Calculated properties

VBO4 [P-43n, #218] by r²SCAN+U => atomic volume 17.5 Å^3/atom
Cd4TeS3 [R3m, #160] by r²SCAN+rVV10 => ρ_calc 5.14 g/cm^3, signed distance to the hull of all other phases (positive above) 39 meV per atom, cohesive energy per atom 2.81 eV/atom
Al2BiSb [Pmc21, #26] by r2SCAN => ρ_calc 5.19 g/cm^3, signed distance to the hull of all other phases (positive above) 13 meV per atom, cohesive energy per atom 3.13 eV/atom
LuTi8O6 [P2/m, #10] by r2SCAN => formation enthalpy -2.34 eV/atom
Mn2Ga5 [P4/mbm, #127] by r2SCAN => shear modulus G 60 GPa, Young's modulus of elasticity 145 GPa
Zr6AuSn2 [P-62m, #189], face: (0 0 1) by r²SCAN+rVV10 => ⟨γ⟩_Wulff 1.91 J/m2, percentage of total facet area from the dominant form in the equilibrium morphology 40 %, ECS flatness 1.1, degree of elongation of the equilibrium particle shape 1, particle sphericity from the Wulff construction 0.97, ΔEf (5 nm particle) -0.204 eV/atom
Ca11HfC24 [C2/m, #12] by r²SCANh => calculated band-gap energy 1.10 eV
NaCaMgZrCo3Si3 [P4mm, #99] by r²SCAN+rVV10 => atomic volume 18.0 Å^3/atom